According to hybrid DFT (HSE06), a niobium-for-tantalum substitution (Nb_{Ta}) in ferroelectric LiTaO3 (R3c) has a nearest-neighbour distance d_NN of Nb (neighbour: O), charge +3 of 1.82 angstrom, a Nb off-site displacement, q = +3 of 0.43 angstrom, a nearest-neighbour distance d_NN of Nb (neighbour: O), charge 0 of 1.89 angstrom, a Nb off-site displacement, q = 0 of 0.02 angstrom, a nearest-neighbour distance d_NN of Nb (neighbour: O), charge -1 of 1.90 angstrom and a Nb off-site displacement, q = -1 of 0.06 angstrom.